Simulation summary

With vdW-DF3-opt1, we obtain for Sr2Ta2O7 [C2/m] (remark: doubtful) a hole effective mass (harmonic mean over directions) of 1.722 m0.

Calculations on a sheet of AgBSe2 [P-1] (2 layers) with DFT-LDA yield a hole effective mass (harmonic mean over directions) of 1.546 m0.

With HSE, we obtain for Cs4Na4Tl4Bi3Sb [R3m] a hole effective mass (harmonic mean over directions) of 0.377 m0 and a mixing enthalpy with respect to R3m CsNaTlBi and R3m CsNaTlSb of 0.395 meV atom⁻¹.

With r²SCAN, we obtain for Lu3ScC3 [Cc] a hole effective mass (harmonic mean over directions) of 0.203 m0, a VRH shear modulus G of 49.00 GPa, an aggregate Young's modulus Y (VRH) of 127.0 GPa, a mixing enthalpy with respect to I-43d Sc4C3 and I-43d Lu4C3 of 8.274 meV atom⁻¹, a Voigt-Reuss-Hill Poisson ratio ν_VRH of 0.296 and a longitudinal wave velocity of the polycrystalline aggregate of 4.214 km/s.